Calculated properties

1. HfV3Nb2N6 (P3m1): MACE-MPA-0 (machine-learned potential) E_form -1.1 eV/atom
2. W4Se5Te3 (No. 8), -0.75% uniaxial strain along [001]: PBE+D3(BJ) a-axis length 27.14 angstrom, lattice parameter b 3.365 angstrom, c-axis length 5.757 angstrom, mass density 9.745 g/cm3, average nearest-neighbor distance ⟨d_NN⟩ 2.577 angstrom, d_min(Te–first shell) 2.707 angstrom
3. CuBiOTe (P4/nmm): PBE atomic volume 20 Å3/atom
4. trigonal yttrium oxysulfide, +2% biaxial strain in the (11-20) plane: PET-OMat-S (machine-learned potential) atomic volume 17 Å3/atom
5. hexagonal gallium(II) sulfide, -0.75% biaxial strain in the (0001) plane: PBE+D3(BJ) a-axis length 3.560 angstrom, c-axis length 15.47 angstrom, mass density 3.983 g/cm3, average nearest-neighbor distance ⟨d_NN⟩ 2.333 angstrom, d_min(S–first shell) 2.333 angstrom, distance from sulfur to the furthest atom in its first coordination sphere 2.333 angstrom [experimental value: unstrained GaS (GaS type, P63/mmc): a = 3.587 Å; unstrained GaS (hexagonal (lamellar), P63/mmc): density = 3.86 g/cm³]
6. HfTiO4 (hafnium titanate) (No. 31), -3.6% biaxial strain in the (010) plane, other dimensions held: MACE-MPA-0 (machine-learned potential) energy relative to the unstrained structure 27.45 meV atom⁻¹, average in-plane stress (σ_xx + σ_yy)/2 (tensile > 0) -5.003 GPa
7. hexagonal nickel nitride: SevenNet-l3i5 (machine-learned potential) E_form 0.0 eV/atom
8. KZnBi (P4/nmm): SevenNet-0 (machine-learned potential) E_form -0.3 eV/atom